Simulation summary

Calculations on the reaction O-H* + (O)2Al(OiPr)* → (O)3Al* + iPrOH (later ligand exchange; following O-H* + AlMe2(OiPr) → O-AlMe(OiPr)* + CH4 and then O-H* + O-AlMe(OiPr)* → (O)2Al(OiPr)* + CH4; the grafted Al is bonded to two O and one OH of the surface) on hydroxyl-terminated α-Al2O3(0001), 15.3 bridging OH per nm² (1.37 nm² surface cell) with r2SCAN+rVV10 (remark: not checked against measurements) yield an overall reaction energy, products separated of 1.90 eV, an E_rxn, adsorbed final state, no desorption of 0.41 eV and an E_des (product) of 1.50 eV.
Calculations on the reaction Ni(CO)3* → Ni(CO)2* + CO* on Al-terminated NiAl(100) with r2SCAN+rVV10//rev-vdW-DF2 (remark: this method puts whole depositions too far uphill) yield an energy of reaction with all species adsorbed separately of -1.73 eV.
With rev-vdW-DF2, we obtain for decomposition of Zr(C2H4)Br3* to ZrBr3* + C2H4* on D0₂₃-structured (I4/mmm) ZrAl3(110) with Al termination (remark: this method puts whole depositions too far uphill) an energy of reaction with all species adsorbed separately of 0.51 eV.
With optB88-vdW//rev-vdW-DF2, we obtain for CH2CHCH(CH2)O* → CH2CCH(CH2)O* + H* on Rh(100) (remark: not checked against measurements) an energy of reaction with all species adsorbed separately of 0.30 eV.